Calculated properties

At the rev-vdW-DF2 level, AlH(N(CH3)2)2 adsorbed on Al-terminated D023-ZrAl3(110) shows a length of the Al–H bond in the adsorbed state of 1.77 Å.